Calculated properties

- rhombohedral Ag2GeCdCl6 (No. 146): DFT-r2SCAN reciprocal of the direction-averaged inverse hole effective mass 1.526 m₀